crystal; case; method; remark; result
amorphous 1:4:1 indium-gallium-zinc oxide; "In atom (bonded to 5 O; 2.67 Å from the defect) at interstitial H (charge +1; as a hydroxyl; nearest metals Zn at 2.4 Å, Ga at 2.5 Å, Ga at 2.5 Å, In at 2.7 Å and In at 2.8 Å)"; DFT-r2SCAN; "such values missed their lab check, which had only other elements; a learned potential made the glass"; "quadrupole coupling C_Q of ¹¹⁵In -90 MHz; field-gradient asymmetry η 0.66"
amorphous In-Zn oxide (In:Zn = 5:1); "In atom (bonded to 6 O; 3.83 Å from the defect) (the higher in coupling of 2 such) at an O vacancy holding one H (charge +1; as H on metal; the missing O was bonded to 2 In and 1 Zn; nearest metals Zn at 1.9 Å, In at 2.2 Å, In at 2.6 Å, Zn at 2.7 Å and In at 3.3 Å)"; LAK on r2SCAN geometries; "such values missed their lab check, which had only other elements; a learned potential made the glass; includes a lasting rearrangement of the glass"; quadrupole coupling C_Q of ¹¹⁵In 258 MHz
amorphous In2O3; In atom (bonded to 6 O at 2.12 to 2.33 Å), defect-free, quenched sample 7; HSE06 on r2SCAN geometries; "such values missed their lab check, which had only other elements; a learned potential made the glass"; quadrupole coupling C_Q of ¹¹⁵In -247 MHz
amorphous In-Ga-Zn oxide (In:Ga:Zn = 10:1:1); "In atom (bonded to 6 O; 3.79 Å from the defect) at an O vacancy holding one H (charge -1; as H on metal; the missing O was bonded to 2 In and 1 Ga; nearest metals In at 1.6 Å, In at 2.1 Å, Ga at 2.4 Å, Zn at 3.6 Å and In at 3.9 Å)"; LAK on r2SCAN geometries; "such values missed their lab check, which had only other elements; a learned potential made the glass; it may ionize in a larger cell; metals trap two of the electrons, and in HSE06 such forms are almost never as stable as charge +1"; quadrupole coupling C_Q of ¹¹⁵In -113 MHz
amorphous In-Zn oxide (In:Zn = 2:1); "In atom (bonded to 5 O; 3.87 Å from the defect) at two interstitial H from a split H2 (charge 0; as one H on metal and a hydroxyl; the metals nearest to either H are Zn at 1.6 Å, Zn at 1.7 Å, In at 2.6 Å, Zn at 2.6 Å and In at 2.6 Å)"; DFT-r2SCAN; "such values missed their lab check, which had only other elements; a learned potential made the glass"; "quadrupole coupling C_Q of ¹¹⁵In -205 MHz; field-gradient asymmetry η 0.40"
amorphous indium-gallium oxide (3:1 In:Ga); "In atom (bonded to 6 O; 3.10 Å from the defect) at interstitial H (charge +1; as a hydroxyl; nearest metals In at 2.4 Å, In at 2.6 Å, Ga at 2.8 Å, In at 2.8 Å and In at 3.0 Å)"; HSE06 on r2SCAN geometries; "such values missed their lab check, which had only other elements; a learned potential made the glass; includes a lasting rearrangement of the glass"; quadrupole coupling C_Q of ¹¹⁵In -394 MHz
amorphous 3:1:1 indium-gallium-zinc oxide; "In atom (bonded to 6 O; 3.94 Å from the defect) at an O vacancy with one H 4.0 Å away (charge -1; as H on metal; the missing O was bonded to 2 In and 2 Zn; the metals nearest to the vacant site are Ga at 1.6 Å, In at 1.6 Å, Zn at 2.1 Å, Ga at 3.2 Å and Zn at 3.4 Å)"; DFT-r2SCAN; "such values missed their lab check, which had only other elements; a learned potential made the glass; it may ionize in a larger cell; metals trap two of the electrons, and in HSE06 such forms are almost never as stable as charge +1"; "quadrupole coupling C_Q of ¹¹⁵In -125 MHz; field-gradient asymmetry η 0.77"
amorphous indium-gallium oxide (1:2 In:Ga); In atom (bonded to 6 O at 2.12 to 2.35 Å), sample 4, generated by quenching, no defect introduced; HSE06 on r2SCAN geometries; "such values missed their lab check, which had only other elements; a learned potential made the glass"; quadrupole coupling C_Q of ¹¹⁵In -210 MHz
amorphous indium-gallium oxide (2:1 In:Ga); "In atom (bonded to 5 O; 2.52 Å from the defect) at interstitial H (charge -1; as H on metal; nearest metals Ga at 1.6 Å, In at 2.5 Å, In at 2.8 Å, In at 3.0 Å and Ga at 3.2 Å)"; HSE06 on r2SCAN geometries; "such values missed their lab check, which had only other elements; a learned potential made the glass; usually not the lowest form at this charge"; quadrupole coupling C_Q of ¹¹⁵In 177 MHz
amorphous 4:1:1 indium-gallium-zinc oxide; "In atom (bonded to 6 O; to 5 O without the defect; 2.51 Å from the defect) at interstitial H (charge -1; as a hydroxyl; nearest metals In at 2.4 Å, Ga at 2.5 Å, In at 2.5 Å, In at 2.6 Å and Zn at 2.7 Å)"; DFT-r2SCAN; "such values missed their lab check, which had only other elements; a learned potential made the glass; it may ionize in a larger cell; metals trap two of the electrons, and in HSE06 such forms are almost never as stable as charge +1; includes a lasting rearrangement of the glass"; "quadrupole coupling C_Q of ¹¹⁵In -260 MHz; field-gradient asymmetry η 0.40"
amorphous indium-gallium oxide (1:1 In:Ga); "In atom (bonded to 4 O; to 5 O without the defect; 3.89 Å from the defect) at an O vacancy with one H 3.3 Å away (charge -1; as H on metal; the missing O was bonded to 1 In and 2 Ga; the metals nearest to the vacant site are In at 1.5 Å, Ga at 1.7 Å, Ga at 2.7 Å, Ga at 3.5 Å and In at 3.7 Å)"; DFT-r2SCAN; "such values missed their lab check, which had only other elements; a learned potential made the glass; metals trap two of the electrons, and in HSE06 such forms are almost never as stable as charge +1"; "quadrupole coupling C_Q of ¹¹⁵In 267 MHz; field-gradient asymmetry η 0.41"
amorphous 2:1:1 indium-gallium-zinc oxide; "In atom (bonded to 5 O; 3.52 Å from the defect) at an O vacancy holding one H (charge -1; as H on metal; the missing O was bonded to 3 In and 1 Zn; nearest metals Zn at 1.7 Å, In at 1.9 Å, In at 2.0 Å, In at 2.4 Å and Ga at 3.7 Å)"; LAK on r2SCAN geometries; "such values missed their lab check, which had only other elements; a learned potential made the glass; it may ionize in a larger cell; metals trap two of the electrons, and in HSE06 such forms are almost never as stable as charge +1; the sign means little, as η is near 1"; quadrupole coupling C_Q of ¹¹⁵In 132 MHz